| formula | symmetry | functional | result |
|---|---|---|---|
| Hg2PbTe4Zn | R3m | LAK | mh* (harmonic average over directions) 0.201 m₀ |
| CaPb2Te3 | C2/m | PET-MAD-S 1.6 (machine-learned potential) | GH 21.70 GPa; polycrystalline Young's modulus (Hill) 54.90 GPa; frequency of the highest optical mode at Γ in the computed cell 160.7 cm⁻¹; total-energy difference E − E(ordered Immm) 5.045 meV/atom; polycrystalline Poisson's ratio ν (Hill average) 0.265; longitudinal wave speed cL in a polycrystal 3.165 km s⁻¹ |